When Ge2 La1 Pt2 Zr1 [P-3m1, No. 164] is calculated with HSE06 hybrid DFT, the computed energy band gap is 0.00 eV.
When LaRhGe [P-6m2] (on the lattice of LaNiGe) is calculated with vdW-DF-cx, the density of electronic states g(E) within roughly 0.2 eV on either side of the Fermi level is 0.885 states/eV per atom and the mean carrier speed at the Fermi energy is 3.495 10⁵ m/s.